Calculated properties

| crystal | space group | theory | mean distance from S to its 6 nearest neighbours [Å] | mean distance from Se to its 6 nearest neighbours [Å] |
|---|---|---|---|---|
| Pb₃Sn₂Se₂S₃ | C2/m, monoclinic | r²SCAN | 2.971 | 3.043 |